DFT results

BaGa3Au2 in P-3m1 by LDA → formation enthalpy -0.45 eV/atom